YSnSb$_2$ (yttrium tin antimonide) (space group P4/mmm) / DFT-LDA (remark: doubtful: the cell and its end members may not have kept one structure) / energy of mixing from SnSb and YSb in the Fm-3m structure 121.5 meV/atom